* La₂GaTe (R3̄m): LAK (remark: doubtful: it includes the strain energy of another functional's geometry) energy of formation -1.13 eV/atom
* RuCoCuAl (P4mm), +3% [001]/[110] shear strain: PBEsol mean distance to the nearest neighbour 2.440 Å, shortest distance from Cu to its first shell of neighbours 2.409 Å, longest distance from Cu to its first shell of neighbours 3.005 Å
* Ti₅Nb (P6/mmm): MACE-MPA-0 (machine-learned potential) energy of formation 0.05 eV/atom
* Ba₂Ag₄In₃Ga (P4̄m2), uniaxial [110] strain of -0.5%: PBEsol density of states within about 0.2 eV of the Fermi level 0.675 states/eV per atom, energy relative to the unstrained cell 0.046 meV/atom, uniaxial stress, positive in tension -0.085 GPa